Computed values

When Fm-3m Pt(110) on P21/m Nb2Se3(10-1) is calculated with r²SCAN+rVV10, the W_sep is 1.73 J/m², the minimum distance across the interface d_min is 2.34 Å and the V_CPD is 0.608 eV.